formula; space group; system; method; result
NbVRu4Zn2; P4/mmm; 1 + 1 superlattice; LDA; near-Fermi-level density of states (DOS, window half-width ≈ 0.4 eV) 0.672 states/eV per atom
CoPt₂Al₂; Imm2; -; v2-sregTM; near-Fermi-level density of states (DOS, window half-width ≈ 0.4 eV) 0.679 states/eV per atom
W₂RhCo; P4/mmm; -; r2SCAN; near-Fermi-level density of states (DOS, window half-width ≈ 0.4 eV) 0.631 states/eV per atom
LaCeAu2Sb2Bi2; Pmm2; 1 + 1 superlattice; PBEsol+D3(BJ); "near-Fermi-level density of states (DOS, window half-width ≈ 0.4 eV) 1.246 states/eV per atom; spin polarisation of the electronic states near the Fermi level 36.55 %; largest on-site spin moment 0.417 μB"